Task: estimate the rev-vdW-DF2 result for the reaction MoO2F2(g) + 6 HCOOH(g) → Mo(s) + 6 CO2(g) + 3 H2(g) + 2 H2O(g) + 2 HF(g) (remark: this method missed its lab check, putting depositions too far uphill).
Answer: reaction energy from total electronic energies 0.52 eV, reaction free energy at 200 °C with each gas at 1 bar -3.42 eV, reaction free energy at 300 °C with each gas at 1 bar -4.11 eV and reaction free energy at 400 °C with each gas at 1 bar -4.81 eV

Q: What does optB88-vdW//rev-vdW-DF2 give for the reaction W((CH3)3CN)2(N(CH3)2)2(g) + Si2H6(g) → WSi2(s) + 2 CH3C(CH2)CH3(g) + 2 CH3NCH2(g) + 2 H2(g) + 2 NH3(g) (remark: this method missed its lab check, putting depositions too far uphill)?
A: The reaction energy from total electronic energies is 1.89 eV, the reaction free energy at 200 °C with each gas at 1 bar is -2.40 eV, the reaction free energy at 300 °C with each gas at 1 bar is -3.23 eV and the reaction free energy at 400 °C with each gas at 1 bar is -4.07 eV.

Task: estimate the optB88-vdW//rev-vdW-DF2 result for the reaction Ta((CH3)3CN)(N(CH3)2)3(g) + 2 SiCl4(g) + 1/2 H2(g) → TaSi2(s) + CH3C(CH2)CH3(g) + 2 CH3NCH2(g) + 2 HCN(g) + 8 HCl(g) (remark: this method missed its lab check, putting depositions too far uphill).
Answer: reaction energy from total electronic energies 13.32 eV, reaction free energy at 200 °C with each gas at 1 bar 5.48 eV, reaction free energy at 300 °C with each gas at 1 bar 4.07 eV and reaction free energy at 400 °C with each gas at 1 bar 2.65 eV

Task: estimate the r2SCAN+rVV10//rev-vdW-DF2 result for the reaction TaF5(g) + 5/3 (CH3)3CNH2(g) → TaN(s) + 5/3 CH3C(CH2)CH3(g) + 1/3 N2(g) + 5 HF(g) (remark: this method missed its lab check, putting depositions too far uphill).
Answer: reaction energy from total electronic energies 5.72 eV, reaction free energy at 200 °C with each gas at 1 bar 2.56 eV, reaction free energy at 300 °C with each gas at 1 bar 1.97 eV and reaction free energy at 400 °C with each gas at 1 bar 1.38 eV

Q: What does RPBE//rev-vdW-DF2 give for the reaction Ru(tmm)(CO)3(g) + 4 NH3(g) → Ru(s) + 4 HCN(g) + 3 CO(g) + 7 H2(g) (tmm: trimethylenemethane) (remark: this method missed its lab check, putting depositions too far uphill)?
A: The reaction energy from total electronic energies is 10.16 eV, the reaction free energy at 200 °C with each gas at 1 bar is 2.57 eV, the reaction free energy at 300 °C with each gas at 1 bar is 1.35 eV and the reaction free energy at 400 °C with each gas at 1 bar is 0.12 eV.

Task: estimate the r2SCAN+rVV10//rev-vdW-DF2 result for the reaction Co(acac)3(g) + 2/3 Si3H8(g) → CoSi2(s) + 2 CH3CCH(g) + 3 CH2CO(g) + 3 CO(g) + 37/6 H2(g) (acac: acetylacetonate) (remark: this method missed its lab check, putting depositions too far uphill).
Answer: reaction energy from total electronic energies 13.26 eV, reaction free energy at 200 °C with each gas at 1 bar 2.91 eV, reaction free energy at 300 °C with each gas at 1 bar 1.08 eV and reaction free energy at 400 °C with each gas at 1 bar -0.75 eV

Q: What does rev-vdW-DF2 give for the reaction Ni(acac)2(g) + 2/3 Si3H8(g) → NiSi2(s) + 3 C2H2(g) + 4 CO(g) + 20/3 H2(g) (acac: acetylacetonate) (remark: this method missed its lab check, putting depositions too far uphill)?
A: The reaction energy from total electronic energies is 11.83 eV, the reaction free energy at 200 °C with each gas at 1 bar is 2.39 eV, the reaction free energy at 300 °C with each gas at 1 bar is 0.74 eV and the reaction free energy at 400 °C with each gas at 1 bar is -0.93 eV.

Task: estimate the rev-vdW-DF2 result for the reaction Rh(acac)(cod)(g) + 53/2 O3(g) → Rh(s) + 13 CO2(g) + 7 H2(g) + 53/2 O2(g) + 5/2 H2O(g) (acac: acetylacetonate, cod: 1,5-cyclooctadiene) (remark: this method missed its lab check, putting depositions too far uphill).
Answer: reaction energy from total electronic energies -86.81 eV, reaction free energy at 200 °C with each gas at 1 bar -102.02 eV, reaction free energy at 300 °C with each gas at 1 bar -105.01 eV and reaction free energy at 400 °C with each gas at 1 bar -107.95 eV

Task: estimate the optB88-vdW//rev-vdW-DF2 result for the reaction IrH(PF3)4(g) + 5/2 [AlI3]2(g) + 13 H2(g) → IrAl(s) + 4 AlF3(g) + 4 PH3(g) + 15 HI(g) (remark: this method missed its lab check, putting depositions too far uphill).
Answer: reaction energy from total electronic energies 7.34 eV, reaction free energy at 200 °C with each gas at 1 bar 1.01 eV, reaction free energy at 300 °C with each gas at 1 bar -0.19 eV and reaction free energy at 400 °C with each gas at 1 bar -1.34 eV

Task: estimate the RPBE//rev-vdW-DF2 result for the reaction TiCpCl3(g) + 12 Al(CH3)2Cl(g) → Al3Ti(s) + 6 Al(CH3)Cl2(g) + 3 AlCl(g) + 5/2 C2H2(g) + 18 CH3(g) (remark: this method missed its lab check, putting depositions too far uphill).
Answer: reaction energy from total electronic energies 39.85 eV, reaction free energy at 200 °C with each gas at 1 bar 27.32 eV, reaction free energy at 300 °C with each gas at 1 bar 25.11 eV and reaction free energy at 400 °C with each gas at 1 bar 22.92 eV

Task: estimate the RPBE//rev-vdW-DF2 result for the reaction Rh(s) + O2(g) → RhO2(s) (remark: not checked against measurements).
Answer: reaction energy from total electronic energies -1.83 eV, reaction free energy at 200 °C with each gas at 1 bar -0.85 eV, reaction free energy at 300 °C with each gas at 1 bar -0.65 eV and reaction free energy at 400 °C with each gas at 1 bar -0.46 eV

Task: estimate the r2SCAN+rVV10//rev-vdW-DF2 result for the reaction 55/14 Ni2Si(s) + NiCl2(g) → 2/7 Ni31Si12(s) + 1/2 SiCl4(g) (remark: this method missed its lab check, putting depositions too far uphill).
Answer: reaction energy from total electronic energies -2.12 eV, reaction free energy at 200 °C with each gas at 1 bar -1.62 eV, reaction free energy at 300 °C with each gas at 1 bar -1.51 eV and reaction free energy at 400 °C with each gas at 1 bar -1.41 eV